At the r²SCAN on r²SCAN+rVV10 geometries level, a surface Hf atom (bonded to 6 O, and to O of the adsorbate; 1.0 Å below the adsorbate-free surface's top heavy atom) beside intact adsorbed hexafluoroacetylacetone (enol) on hydroxylated m-HfO₂(001) at a bridging OH coverage of 7.6 nm⁻² (adsorbed at a surface density of 0.95 × 10¹⁴ per cm²) (remark: at best metastable, as a reacted form is lower) shows a Q_Bader of Hf (ground state) of 2.67 e and a Hf Bader charge (core-hole state, incl. hole charge) of 2.82 e.